At the r2SCAN meta-GGA level, an O atom (bonded to 1 In, 2 Ga and 1 Zn; 3.75 Å from the defect) at interstitial H (charge -1; as H on metal; nearest metals Zn at 1.6 Å, Ga at 2.6 Å, Ga at 2.7 Å, Ga at 3.1 Å and Ga at 3.1 Å) in amorphous In-Ga-Zn oxide (In:Ga:Zn = 2:3:1) (remark: not checked against measurements; a learned potential made the glass; usually not the lowest form at this charge; without the cell's charged background, about 0.2 eV higher per unit of positive charge; with the core hole its sign may differ) shows an initial-state O 1s core-level shift (CLS) from the mean O binding energy in the defect-free film of -0.11 eV and an initial-state O 1s core-level binding energy shift relative to the same atom in the defect-free structure of -0.17 eV. At the r2SCAN meta-GGA level, an O atom (bonded to 2 In and 2 Zn; 3.92 Å from the defect) at interstitial H (charge -1; as H on metal; nearest metals Zn at 1.7 Å, Zn at 1.7 Å, Zn at 1.8 Å, In at 2.9 Å and Zn at 3.3 Å) in amorphous InGaZnO_x (In/Ga/Zn molar ratio 5/1/6) (remark: not checked against measurements; a learned potential made the glass; usually not the lowest form at this charge; includes a lasting rearrangement of the glass; without the cell's charged background, about 0.2 eV higher per unit of positive charge; with the core hole its sign may differ) shows an initial-state O 1s core-level shift (CLS) from the mean O binding energy in the defect-free film of -0.29 eV and an initial-state O 1s core-level binding energy shift relative to the same atom in the defect-free structure of -0.10 eV. At the r2SCAN meta-GGA level, an O atom (neighbours Zn at 1.89 Å (which has 5 O), Ga at 2.01 Å (5 O), In at 2.13 Å (5 O), Ga at 2.13 Å (5 O); 3.83 Å from the defect) at an O vacancy holding two H (charge 0; as two H on metals; the missing O was bonded to 2 In and 1 Ga; nearest metals In at 1.8 Å, Ga at 2.1 Å, In at 2.4 Å, Ga at 3.1 Å and Zn at 3.4 Å) in amorphous In-Ga-Zn oxide (In:Ga:Zn = 3:1:2) (remark: not checked against measurements; a learned potential made the glass; includes a lasting rearrangement of the glass; with the core hole its sign may differ) shows an initial-state O 1s core-level shift (CLS) from the mean O binding energy in the defect-free film of 0.10 eV and an initial-state O 1s core-level binding energy shift relative to the same atom in the defect-free structure of 0.51 eV. At the r2SCAN meta-GGA level, an O atom (bonded to 1 In, 1 Ga and 2 Zn; 3.32 Å from the defect) at interstitial H (charge +1; as a hydroxyl; nearest metals Ga at 2.4 Å, Ga at 2.5 Å, In at 2.7 Å, Ga at 2.8 Å and In at 3.5 Å) in low-density non-crystalline InGaZnO4 (mass density 5.53 g/cm³) (remark: not checked against measurements; a learned potential made the glass; without the cell's charged background, about 0.2 eV higher per unit of positive charge; with the core hole its sign may differ) shows an initial-state O 1s core-level shift (CLS) from the mean O binding energy in the defect-free film of 0.33 eV and an initial-state O 1s core-level binding energy shift relative to the same atom in the defect-free structure of 0.05 eV. According to r2SCAN meta-GGA, an O atom (bonded to 3 In; 3.22 Å from the defect) at an O vacancy (charge +2; the missing O was bonded to 3 In; nearest metals In at 2.2 Å, In at 2.6 Å, In at 2.7 Å, In at 3.4 Å and In at 3.7 Å) in amorphous-phase In2O3 (remark: not checked against measurements; a learned potential made the glass; includes a lasting rearrangement of the glass; without the cell's charged background, about 0.2 eV higher per unit of positive charge; with the core hole its sign may differ) has an initial-state O 1s core-level shift (CLS) from the mean O binding energy in the defect-free film of 0.29 eV and an initial-state O 1s core-level binding energy shift relative to the same atom in the defect-free structure of 0.26 eV. At the r2SCAN meta-GGA level, an O atom (bonded to 4 Zn; 3.18 Å from the defect) at an O vacancy (charge 0; the missing O was bonded to 2 Ga and 1 Zn; nearest metals Ga at 1.6 Å, Ga at 1.6 Å, Zn at 2.4 Å, Zn at 3.2 Å and Zn at 3.6 Å) in amorphous InGaZnO_x (In/Ga/Zn molar ratio 1/1/2) (remark: not checked against measurements; a learned potential made the glass; with the core hole its sign may differ) shows an initial-state O 1s core-level shift (CLS) from the mean O binding energy in the defect-free film of 0.00 eV and an initial-state O 1s core-level binding energy shift relative to the same atom in the defect-free structure of 0.18 eV. According to r2SCAN meta-GGA, an O atom (bonded to 1 Ga and 2 Zn; 3.55 Å from the defect) at interstitial H (charge -1; as a hydroxyl; nearest metals Ga at 2.3 Å, Zn at 2.5 Å, Zn at 2.8 Å, Zn at 2.9 Å and Zn at 3.0 Å) in a-GaZnO (Ga:Zn = 1:1) (remark: not checked against measurements; a learned potential made the glass; metals trap two of the electrons, and in HSE06 such forms are almost never as stable as charge +1; includes a lasting rearrangement of the glass; without the cell's charged background, about 0.2 eV higher per unit of positive charge; with the core hole its sign may differ) has an initial-state O 1s core-level shift (CLS) from the mean O binding energy in the defect-free film of -0.47 eV and an initial-state O 1s core-level binding energy shift relative to the same atom in the defect-free structure of 0.07 eV. According to r2SCAN meta-GGA, an O atom (bonded to 1 In, 1 Ga and 1 Zn; 3.24 Å from the defect) at an O vacancy (charge 0; the missing O was bonded to 3 In and 1 Ga; nearest metals Ga at 1.4 Å, In at 1.8 Å, In at 2.3 Å, In at 2.9 Å and Ga at 3.7 Å) in amorphous In-Ga-Zn oxide (In:Ga:Zn = 3:2:1) (remark: not checked against measurements; a learned potential made the glass; the structure isn't a minimum in HSE06; with the core hole its sign may differ) has an initial-state O 1s core-level shift (CLS) from the mean O binding energy in the defect-free film of -0.17 eV and an initial-state O 1s core-level binding energy shift relative to the same atom in the defect-free structure of -0.22 eV.